{"formula": "Fe6CoIrPt", "sg": "P-3m1", "case": "(01-12) surface", "xc": "r²SCAN", "γ_surf [J m-2]": 2.5}
{"formula": "(1 1 1)-oriented triclinic Fe13Si2 surface", "sg": "P-1", "xc": "r²SCAN", "γ_surf [J m-2]": 2.5}
{"formula": "(3 3 2)-oriented tetragonal Ti2Si surface", "sg": "I4/mcm", "xc": "r²SCAN", "γ_surf [J m-2]": 2.4}
{"formula": "La6Cr6O17", "sg": "C2", "case": "(101) surface", "xc": "r2SCAN+U", "remark": "may be polar", "γ_surf [J m-2]": 1.6}
{"formula": "(0 1 0)-oriented orthorhombic calcium manganite surface", "xc": "r²SCAN", "remark": "may be polar", "γ_surf [J m-2]": 1.4}
{"formula": "CoNiGaAs", "sg": "Pmn21", "case": "(011) surface", "xc": "r²SCAN", "γ_surf [J m-2]": 1.5}
{"formula": "(1 1 1)-oriented monoclinic RbLi(NO3)2 surface", "sg": "Pc", "xc": "r²SCAN", "remark": "perhaps lowered by a distortion", "γ_surf [J m-2]": 0.2}
{"formula": "ilmenite-type CuVO3", "sg": "R-3", "case": "(10-11) surface", "xc": "r²SCAN", "γ_surf [J m-2]": 0.8}